Simulation summary

* unsupported (100) nanosheet comprising 3 cationic layers of t-ZrO2 (P42/nmc), indexed on a 3.6 × 3.6 × 5.2 Å cell, bare: HSE06 on r2SCAN+rVV10 geometries (remark: not checked against measurements; the film left that phase as it relaxed, and what it became depends on the search; the k-mesh can miss a band edge) ionisation energy (face with the higher vacuum level) 8.38 eV, ionisation energy (face with the lower vacuum level) 8.28 eV, electron affinity (face with the higher vacuum level) 2.90 eV, electron affinity (face with the lower vacuum level) 2.81 eV, calculated band gap (counting any surface states) 5.47 eV
* m-HfO2 (100) slab in vacuum (P21/c, 6 cation layers), with 2 HF taken up on each face per 27 Å² cell: r2SCAN+rVV10 (remark: not checked against measurements; sensitive to the arrangement of H; the k-mesh can miss a band edge) ionisation energy (mean of both faces) 7.97 eV, electron affinity (mean of both faces) 3.24 eV, calculated band gap (counting any surface states) 4.74 eV
* m-Hf0.5Zr0.5O2 (-111) slab in vacuum (P21/c, 5 cation layers), Hf and Zr in alternate planes, with 4 H2O taken up on each face per 44 Å² cell: one-shot HSE06 on r2SCAN+rVV10 orbitals and geometries (remark: not checked against measurements; some molecules are loosely bound and turn easily; sensitive to the arrangement of H; the k-mesh can miss a band edge) ionisation energy (face with the higher vacuum level) 6.35 eV, ionisation energy (face with the lower vacuum level) 6.32 eV, electron affinity (face with the higher vacuum level) 0.79 eV, electron affinity (face with the lower vacuum level) 0.75 eV, calculated band gap (counting any surface states) 5.56 eV